First-principles data

We ran r2SCAN+D4 on Ge2Cl (P-3m1, #164) and found that its atomic volume is 26.0 Å³/atom.

We ran r2SCAN+rVV10 on Cs3AuCN2 (Pmmm, #47) and found that its atomic volume is 29.9 Å³/atom.